Li<sub>7</sub>Be<sub>4</sub>Mo<sub>9</sub>Si<sub>14</sub>N<sub>36</sub> in Cm, #8 by r2SCAN+rVV10 => formation energy -1.18 eV/atom
LiCd<sub>11</sub>Zn<sub>11</sub>BO<sub>24</sub> in P1, #1 by B3LYP => formation energy -1.43 eV/atom
Mg<sub>31</sub>SiTe<sub>24</sub>S<sub>8</sub> in Cmm2, #35 by HSEsol => formation energy -1.07 eV/atom
cadmium gallium selenide CdGa<sub>2</sub>Se<sub>4</sub> in Pc, #7 by r2SCAN+rVV10 => formation energy -0.73 eV/atom